Calculated properties

1. TiAsTe in C2/m: r²SCAN+SOC electronic density of states near the Fermi level (within about 0.4 eV) 0.226 states/eV per atom
2. Al5P2As2Sb in Imm2: LDA computed direct gap Eg,dir 0.953 eV